Computed values

HSE06 predicts that AlHf2NbO8 [I-4m2, #119] has a ΔE_f of -3.19 eV per atom.

r²SCAN gives Sc2Ge2Te7 [C2/m] a ΔE_f of -0.46 eV per atom.

MACE-MPA-0 (machine-learned potential) gives CoNi2AuIn2 [P-4m2, #115] (remark: not the ground state) a ΔE_f of 0.06 eV per atom.

TM gives CrTiF5 [Immm, #71] (remark: doubtful: it includes the strain energy of another functional's geometry) a ΔE_f of -2.82 eV per atom.

LDA predicts that NaRhS2 [P-3m1] has a ΔE_f of -0.97 eV per atom.

PBEsol predicts that CoCu3Al2 [P4mm, #99] has a ΔE_f of -0.21 eV per atom.

PBEsol gives ZnGa3 [Cmmm, #65] a ΔE_f of 0.02 eV per atom.

PBEsol predicts that Ba2Sr2SnGeS8 [Pm] has a ΔE_f of -1.47 eV per atom.

PBEsol gives BeOsSi [I4mm, #107] a ΔE_f of -0.54 eV per atom.

r²SCAN gives Na2InFeO4 [P2/m, #10] a ΔE_f of -1.81 eV per atom.

LDA gives BaNa2GeSSe3 [P1, #1] (remark: doubtful: it includes the strain energy of another functional's geometry) a ΔE_f of -1.20 eV per atom.

PBEsol gives Au2Si [Fm-3m, #225] a ΔE_f of -0.03 eV per atom.